Simulation summary

Within r2SCAN+rVV10, a polar Pca2_1 Hf0.5Zr0.5O2(001) slab between the (110) faces of two tungsten electrodes shorted together (8 cation planes, ordered alloy film, bcc W strained in-plane to the film, monodomain with abrupt interfaces, P from cubic fluorite, up-polarized (bottom to top), one interstitial H between planes 5 and 6 of cations from the bottom, density one per 79 Å², neutral cell, planes numbered from the interface P points away from) (remark: not checked against measurements) is found to have an out-of-plane polar shift between the cation and anion sublattices at cation layer 2 of 0.27 angstrom, an out-of-plane polar shift between the cation and anion sublattices at cation layer 3 of 0.28 angstrom, an out-of-plane polar shift between the cation and anion sublattices at cation layer 4 of 0.28 angstrom, an out-of-plane polar shift between the cation and anion sublattices at cation layer 5 of 0.30 angstrom, an out-of-plane polar shift between the cation and anion sublattices at cation layer 6 of 0.37 angstrom and an out-of-plane polar shift between the cation and anion sublattices at cation layer 7 of 0.36 angstrom.
a short-circuited RuO2(100)/Hf0.5Zr0.5O2(001)/RuO2(100) capacitor with a polar Pca2_1 film and O-terminated electrodes (8 cation planes thick, ordered alloy, rutile RuO2 strained to fit the film, abrupt single-domain model, polarization counted from cubic fluorite, with 1/2 H added for each outermost cation at its top interface, polarized toward the top interface, planes counted from the interface that the polarization points away from) was studied in r2SCAN+rVV10 (remark: not checked against measurements; an electrode reconstructed), where its out-of-plane polar shift between the cation and anion sublattices at cation layer 2 equals 0.16 angstrom, its out-of-plane polar shift between the cation and anion sublattices at cation layer 3 equals 0.21 angstrom, its out-of-plane polar shift between the cation and anion sublattices at cation layer 4 equals 0.22 angstrom, its out-of-plane polar shift between the cation and anion sublattices at cation layer 5 equals 0.22 angstrom, its out-of-plane polar shift between the cation and anion sublattices at cation layer 6 equals 0.22 angstrom and its out-of-plane polar shift between the cation and anion sublattices at cation layer 7 equals 0.22 angstrom.
Within r2SCAN+rVV10, a polar Pca2_1 HfO2(001) slab between the (110) faces of two tungsten electrodes shorted together (8 cation planes thick, bcc W strained to fit the film, abrupt single-domain model, polarization counted from cubic fluorite, polarized from bottom to top, with one O moved from the film's outermost layer into the electrode at the top interface, one per 79 Å², neutral cell, planes counted from the interface that the polarization points away from) (remark: not checked against measurements) is found to have an out-of-plane polar shift between the cation and anion sublattices at cation layer 2 of 0.29 angstrom, an out-of-plane polar shift between the cation and anion sublattices at cation layer 3 of 0.30 angstrom, an out-of-plane polar shift between the cation and anion sublattices at cation layer 4 of 0.30 angstrom, an out-of-plane polar shift between the cation and anion sublattices at cation layer 5 of 0.30 angstrom, an out-of-plane polar shift between the cation and anion sublattices at cation layer 6 of 0.31 angstrom and an out-of-plane polar shift between the cation and anion sublattices at cation layer 7 of 0.31 angstrom.